- Co2 Ge2 Sr1 [I4/mmm]: PBEsol (remark: without LO-TO splitting) highest zone-center phonon frequency 299 cm⁻¹